Calculated properties

formula, space group, case, method, remark, result
Ge-I, -, "Os(Ge) defect, using measured cell parameters, net charge 0", DFT-r2SCAN, such values missed their lab check; one k-point can split like atoms by about 0.3 eV, "initial-state Ge 2p core-level shift (CLS) in binding energy vs. pristine bulk, mean over 4 atoms 2.4 Å from the defect centre -0.40 eV; initial-state Ge 2p core-level shift (CLS) in binding energy vs. pristine bulk, mean over 12 atoms 4.0 Å from the defect centre -0.05 eV"
zinc-blende Si0.5Ge0.5, -, "Sn(Ge)-F(i) complex, +1 charge state in the ordered alloy", DFT-r2SCAN, such values missed their lab check; one k-point can split like atoms by about 0.3 eV, "initial-state Ge 2p core-level shift (CLS) in binding energy vs. pristine bulk, mean over 2 atoms 4.3 Å from the defect centre 0.27 eV"
rutile GeO2, "P4_2/mnm, #136", "V(O)-V(O) complex, net charge 0 e", DFT-r2SCAN, such values missed their lab check, "Ge 2p XPS binding energy shift from the pristine host (initial-state approximation, one atom 3.3 Å away from the defect center) 0.38 eV; O 1s binding-energy shift from the defect-free crystal in the initial-state approximation (average of 2 atoms 3.6 Å from the defect center, 3rd highest shift of 3 distinct groups at that distance) 0.10 eV; initial-state O 1s core-level binding-energy shift relative to the perfect crystal, averaged over 2 atoms 3.6 Å from the defect center (2nd highest value among 3 site types at that distance) 0.28 eV; O 1s EB(defective) − EB(pristine), initial state only, 2-atom average for the highest-valued of 3 kinds of site at 3.6 Å from the defect centre 0.38 eV; initial-state O 1s core-level shift (CLS) in binding energy vs. pristine bulk, mean over 2 atoms 3.7 Å from the defect centre -0.05 eV; O 1s XPS binding energy shift from the pristine host (initial-state approximation, one atom 5.1 Å away from the defect center) 0.43 eV"